Computed values

HSE06 on r2SCAN+rVV10 geometries predicts that a slab model of the orthorhombic Pca21 HfO2 (001) surface (free-standing, 6 cation layers) (polar axis [001], (1×2) surface cell of 52 Å² with 2 × (OH⁻ adsorbed on the P+ surface, H⁺ on the P− surface)) (remark: not checked against measurements; sensitive to the arrangement of H) has an E_vac at the face with positive polarisation charge referenced to E_vac at the face with negative polarisation charge of 1.17 eV. PBEsol on r2SCAN+rVV10 geometries predicts that a slab model of the orthorhombic Pca21 Hf0.5Zr0.5O2 (001) surface (free-standing, 4 cation layers) (Ps along c, interleaved Hf and Zr atomic layers, each surface carrying 2 H2O and the positive one donating 1 H⁺ to the negative one, counts per 26 Å² cell) (remark: not checked against measurements; sensitive to the arrangement of H) has an E_vac at the face with positive polarisation charge referenced to E_vac at the face with negative polarisation charge of 0.38 eV. PBEsol on r2SCAN+rVV10 geometries gives a slab model of the orthorhombic Pca21 ZrO2 (001) surface (free-standing, 6 cation layers) (ε_biaxial = -3%, 1 OH⁻(ads) on P+ and 1 H⁺(ads) on P− per cell of area 25 Å², polar axis ∥ [001]) (remark: not checked against measurements; sensitive to the arrangement of H) an E_vac at the face with positive polarisation charge referenced to E_vac at the face with negative polarisation charge of -0.72 eV.